Simulation summary

Hf on Si's site next to interstitial O in beta-Si3N4 (P63/m) (charge 0) was studied in DFT-r2SCAN (remark: such values missed their lab check), where its initial-state N 1s binding-energy shift from the perfect crystal (one atom 3.2 Å from the defect's centre) equals 0.23 eV, its initial-state N 1s binding-energy shift from the perfect crystal (mean over 2 atoms 3.5 Å from the defect's centre) equals -0.02 eV, its initial-state N 1s binding-energy shift from the perfect crystal (one atom 3.7 Å from the defect's centre) equals 0.54 eV, its initial-state Si 2p binding-energy shift from the perfect crystal (one atom 3.7 Å from the defect's centre) equals 0.15 eV, its initial-state Si 2p binding-energy shift from the perfect crystal (one atom 3.8 Å from the defect's centre) equals -0.25 eV and its initial-state Si 2p binding-energy shift from the perfect crystal (one atom 4.0 Å from the defect's centre) equals -0.05 eV.